Computed values

r2SCAN gives monoclinic ordered Nb0.5Ta1.5C [C2/m] (under biaxial strain of +3% in the (001) plane) a volume of 14.5 Å³/atom.